Computed values

| formula | symmetry | case | functional | remark | result | lab value |
|---|---|---|---|---|---|---|
| W2Pd2AgAu intermetallic | Imma, orthorhombic | P = 4 GPa | DFT-PBEsol | - | average volume per atom 15.3 Å3/atom | - |
| B1 Ga1 N2 | R3m, rhombohedral | - | HSE06@PBE | - | calculated band gap 4.14 eV | - |
| HfIrIn5 intermetallic | P4/mmm, tetragonal | - | DFT-HSE06 | - | ΔH_f -0.22 eV/atom | - |
| magnesium cadmium mercury telluride Mg2CdHgTe4 | I-4, tetragonal | -3% isotropic strain within the (001) plane | WC | - | calculated band gap 1.17 eV | - |
| ordered Mg0.8Zn0.2Te | R-3m, rhombohedral | - | OFR2 | doubtful: it includes the strain energy of another functional's geometry | ΔH_f -0.73 eV/atom | - |
| MgMoF6 | P-31c | -0.8% biaxial strain in the (0001) plane | DFT-HSE06 | - | calculated band gap 2.22 eV | - |
| magnesium platinum oxide Mg2PtO4 | Cmmm, orthorhombic | - | PBE0-1/3 | - | calculated lowest direct bandgap 5.352 eV | - |
| Bi1 F1 S1 | P4/nmm, tetragonal | lattice parameters set to YSF values | MS-B86bl | - | calculated lowest direct bandgap 1.763 eV | - |
| hafnium nitride Hf4N3 | R-3m, rhombohedral | - | PET-MAD-S 1.6 (machine-learned potential) | - | lowest zone-center optical phonon frequency (negative if imaginary) 81.97 cm^-1 | - |
| In2Al6AsPSb6 | Cm | -4.5% biaxial strain in the (001) plane, other dimensions held | revTPSS | doubtful: the gap is so narrow that the bands may be crossed or inverted | calculated lowest direct bandgap 0.133 eV | - |
| Cd4 S1 Se2 Te1 | P1, triclinic | P1 atomic arrangement with 80% mixed pairs | DFT (LDA) | doubtful: it includes the strain energy of another functional's geometry | relative energy E_rel (reference: Cm ordering) -6.776 meV atom⁻¹ | - |
| Nb4CrOsB4 | P4/m | - | DFT-PBEsol | - | ΔH_f -0.67 eV/atom | - |
| BaRh3Sn2 | P6/mmm | -2% biaxial strain in the (11-20) plane | SevenNet-0 (machine-learned potential) | - | ΔE vs. the undeformed cell 8.561 meV atom⁻¹; ⟨σ_∥⟩ (tension positive) -3.180 GPa | - |
| strontium nickel oxide Sr2NiO4 | I4/mmm, tetragonal | collinear AFM, moments changing sign from one (110) plane to the next | DFT-PBEsol | - | ρ_calc 5.634 g/cm3; mean nearest-neighbour distance 2.066 Å | - |
| Nb2NiAl3 intermetallic | R-3m, rhombohedral | - | DFT-PBEsol | - | bulk modulus 168 GPa | - |
| nickel tin selenide NiSnSe3 | C2/m, monoclinic | - | rev-vdW-DF2 | - | ΔH_f -0.22 eV/atom | - |
| Mg2N | R-3m | - | rev-vdW-DF2 | - | ΔH_f -0.52 eV/atom | - |
| TaCu2 intermetallic | Fd-3m, cubic | +1.6% isotropic strain within the (110) plane | MACE-MPA-0 (machine-learned potential) | - | ΔE vs. the undeformed cell 5.293 meV atom⁻¹; ⟨σ_∥⟩ (tension positive) 3.787 GPa | - |
| half-Heusler ScAuSn | - | - | HSEsol | - | calculated lowest direct bandgap 1.720 eV | - |
| Ge1 In4 S1 Te6 | P-3m1, trigonal | -3% isotropic strain within the (0001) plane | MS0 | - | density of electronic states g(E) within roughly 0.4 eV on either side of the Fermi level 0.304 states/eV per atom | - |
| niobium chromium nitride Nb5CrN6 | C2/m, monoclinic | - | SevenNet-0 (machine-learned potential) | not the ground state; without LO-TO splitting | highest-frequency Γ mode without LO–TO splitting 497 cm^-1 | - |
| nickel mercury fluoride NiHgF6 | R-3, rhombohedral | - | DFT-PBEsol | doubtful | static k value 9.6 | - |
| HfTaAl | P63/mmc | - | vdW-DF | without LO-TO splitting | highest-frequency Γ mode without LO–TO splitting 327 cm^-1 | - |
| titanium platinum sulfide Ti2PtS6 | P-3m1, trigonal | lattice parameters set to Hf2PtS6 values | vdW-DF3-opt1 | - | calculated lowest direct bandgap 0.234 eV | - |
| strontium cadmium indium germanide SrCd2InGe | I4mm, tetragonal | - | r2SCAN+rVV10 | - | density of electronic states g(E) within roughly 0.2 eV on either side of the Fermi level 0.217 states/eV per atom | - |
| sodium lutetium telluride NaLuTe2 | P63/mmc, hexagonal | - | DFT-r2SCAN | - | m_e* 0.46 m_0 | - |
| thallium cadmium chromium fluoride TlCdCrF6 | P312, trigonal | - | rSCAN | - | highest spin moment of any atom 2.743 μB | - |
| S1 Sb1 Sc2 | R-3m, rhombohedral | - | DFT (LDA) | - | elastic constant C13 75.18 GPa; elastic constant C33 154.7 GPa; elastic constant C44 80.37 GPa; Voigt-Reuss-Hill Poisson ratio ν_VRH 0.258; polycrystalline longitudinal elastic wave velocity v_l 5.765 km/s; transverse sound velocity v_t of the polycrystalline aggregate 3.290 km/s | - |
| HfZrTiS3Se3 | Cm | - | DFT-r2SCAN | - | optical transition energy (median) 2.812 eV | - |
| CsScH2P2O8 | P21/c | +4.5% uniaxial strain along [100] | DFT-PBEsol | - | static k value 9.3 | - |
| Co3Pd8 intermetallic | C2/m, monoclinic | - | DFT-PBEsol | - | average volume per atom 13.6 Å3/atom | - |
| beta-tin monosulfide | Cmcm, orthorhombic | +0.8% uniaxial strain parallel to [010] | TASK | - | lowest photon energy hν with α ≥ 10 μm⁻¹ 1.987 eV; spectral reflectance at 589 nm 41.09 %; n(589 nm) 4.454; extinction coefficient at 589 nm 0.706; n(193 nm) 1.337; extinction coefficient at 193 nm 2.058 | unstrained SnS (orthorhombic): refractive index 3.6 (single crystal, infrared, extrapolated to zero wavelength, excluding lattice and free-carrier parts, infrared reflection) |